Simulation summary

Calculations on a nanosheet of MoSeTe (P6₃mc) (2L) with HSEsol (remark: doubtful) yield an E_vac − E_VBM of 5.92 eV.

With DFT-r2SCAN, we obtain for a neutral Cd interstitial in CaCd3 (Pm-3m) (32-atom cell) a D(E) averaged from about 0.4 eV below to about 0.4 eV above EF of 0.474 states/eV per atom.

With LAK, we obtain for a neutral Li interstitial in Hf3ZrO8 (I-42m) (24-atom cell) a total magnetic moment per cell of 1 μB and a maximum spin magnetic moment on a single atom of 0.701 μB.

Calculations on the (110) surface of GaAlAs2 (Pmn21) (3.6 Å film) with GLLB-SC yield a calculated minimum vertical band gap of 0.763 eV.

Calculations on TiMo3CN3 (P3m1) with PET-OMAD-S (machine-learned potential) yield a formation energy of -0.67 eV atom⁻¹.

Calculations on WGeSi(100) (C2/m) (film thickness 4.1 Å) with revPBE yield a D(E) averaged from about 0.2 eV below to about 0.2 eV above EF of 0.508 states/eV per atom.

With DFT-r2SCAN, we obtain for the (10-11) surface of PtCu (R-3m) (9.2 Å film) (remark: doubtful: it includes the strain energy of another functional's geometry) a surface energy of 1.86 J/m².

Calculations on PdTiSi₂(010) (Pmc2₁) (film thickness 9.5 Å) with DFT-PBEsol yield a work function Φ of 4.71 eV.